PBEsol ΔSCF on r2SCAN geometries gives P on the Al site in alpha-aluminum(III) oxide (charge +2, atom: Al with 6 O at 1.81 to 2.24 Å, 3.6 Å from the defect) (remark: such values missed their lab check, which had only other elements) a core-level Al 2p binding-energy shift (relative to the perfect crystal) of 0.82 eV.
r2SCAN ΔSCF predicts that interstitial N next to interstitial N in wurtzite AlN (P63mc) (charge -2, atom: Al with 5 N at 1.77 to 2.15 Å, 1.8 Å from the defect) (remark: such values missed their lab check, which had only other elements) has a core-level Al 2p binding-energy shift (relative to the perfect crystal) of -1.76 eV, an initial-state part of the Al 2p shift (relative to the perfect crystal) of -1.69 eV and a final-state (screening) part of the Al 2p shift (relative to the perfect crystal) of -0.07 eV.